Na2NdHoO4 (I-4m2) was studied in DFT-r2SCAN, where its effective hole mass parallel to the ab plane equals 0.70 m_0 and its m$_h$* along c equals 20 m_0.